First-principles data

Pd7Cu2 [C2/m]
functional: DFT-r2SCAN
elastic constant (C46): 0.4 GPa

Ba3ZrV2O9 [C2]
functional: r2SCAN+U
elastic constant (C11): 276 GPa
elastic constant (C12): 64.0 GPa
elastic constant (C13): 61.2 GPa
elastic constant (C22): 250 GPa
elastic constant (C23): 55.0 GPa
elastic constant (C33): 271 GPa

PtRhZn2 [Fm-3m]
functional: DFT-r2SCAN
elastic constant (C11): 267 GPa
elastic constant (C12): 167 GPa
elastic constant (C44): 108 GPa

C12H8CoCuN8O4 [C2/c]
functional: r2SCAN+rVV10
elastic constant (C46): -5.3 GPa

Co(AsF3)2(AsF6)2 [P21/c]
functional: r2SCAN+U+rVV10
elastic constant (C44): 9.9 GPa
elastic constant (C55): 10.2 GPa
elastic constant (C66): 10.6 GPa
elastic constant (C15): 2.5 GPa
elastic constant (C25): 0.2 GPa
elastic constant (C35): 3.8 GPa

Ni7Rh3 [C2/m]
functional: DFT-r2SCAN
elastic constant (C11): 380 GPa
elastic constant (C12): 178 GPa
elastic constant (C13): 120 GPa
elastic constant (C22): 309 GPa
elastic constant (C23): 178 GPa
elastic constant (C33): 384 GPa

Hf4Sb2AsP [P-3m1]
functional: DFT-r2SCAN
elastic constant (C11): 181 GPa
elastic constant (C12): 84.4 GPa
elastic constant (C13): 97.7 GPa
elastic constant (C33): 207 GPa
elastic constant (C44): 116 GPa
elastic constant (C14): -4.2 GPa

Au3Ba2SnZn4 [P-4m2]
functional: DFT-r2SCAN
elastic constant (C11): 89.3 GPa
elastic constant (C12): 35.3 GPa
elastic constant (C13): 57.7 GPa
elastic constant (C33): 84.1 GPa
elastic constant (C44): 21.6 GPa
elastic constant (C66): 9.0 GPa

B4La2Rh4Ru [Fmmm]
functional: DFT-r2SCAN
elastic constant (C44): 84.7 GPa
elastic constant (C55): 89.9 GPa
elastic constant (C66): 92.1 GPa

Cs2Gd6N2Te7 [C2/m]
functional: r2SCAN+rVV10
elastic constant (C44): 15.5 GPa
elastic constant (C55): 19.7 GPa
elastic constant (C66): 16.4 GPa
elastic constant (C15): 1.5 GPa
elastic constant (C25): 7.5 GPa
elastic constant (C35): 6.8 GPa

Dy2O2Te [I4/mmm]
functional: DFT-r2SCAN
elastic constant (C11): 204 GPa
elastic constant (C12): 47.3 GPa
elastic constant (C13): 42.9 GPa
elastic constant (C33): 139 GPa
elastic constant (C44): 23.6 GPa
elastic constant (C66): 67.0 GPa

PdSn3Sr [I4mm]
functional: DFT-r2SCAN
elastic constant (C11): 83.0 GPa
elastic constant (C12): 51.3 GPa
elastic constant (C13): 54.1 GPa
elastic constant (C33): 90.4 GPa
elastic constant (C44): 21.8 GPa
elastic constant (C66): 24.3 GPa

Ga2LaPd2Y [P-3m1]
functional: DFT-r2SCAN
elastic constant (C11): 145 GPa
elastic constant (C12): 97.9 GPa
elastic constant (C13): 67.4 GPa
elastic constant (C33): 74.4 GPa
elastic constant (C44): 14.4 GPa
elastic constant (C14): 4.1 GPa

BiCsSn [P6_3mc]
functional: r2SCAN+rVV10
elastic constant (C11): 37.1 GPa
elastic constant (C12): 17.6 GPa
elastic constant (C13): 14.2 GPa
elastic constant (C33): 36.5 GPa
elastic constant (C44): 15.6 GPa

C2H12ClNNa2O8P2 [P2_1/m]
functional: r2SCAN+rVV10
elastic constant (C11): 66.2 GPa
elastic constant (C12): 16.7 GPa
elastic constant (C13): 18.2 GPa
elastic constant (C22): 37.5 GPa
elastic constant (C23): 25.2 GPa
elastic constant (C33): 53.6 GPa

F2O2Zn [P2/c]
functional: r2SCAN+rVV10
elastic constant (C44): 26.1 GPa
elastic constant (C55): 4.3 GPa
elastic constant (C66): 3.1 GPa
elastic constant (C15): 0.3 GPa
elastic constant (C25): -1.6 GPa
elastic constant (C35): 0.6 GPa